Simulation summary

PBEsol gives Mn2AlP (P21) a magnetic moment of 0.50 μB per atom.
BLYP predicts that Rh6PtNi (P-6m2) (on the lattice of Co6PtNi) has a calculated band gap of 0.00 eV.
PBE gives CuPt-ordered InGaSb2 (R3m) (remark: doubtful) a Debye temperature from elastic wave velocities of 204.9 K.
SevenNet-0 (machine-learned potential) gives Lu3LaS4 (Pm-3m) a bulk modulus K of 99 GPa.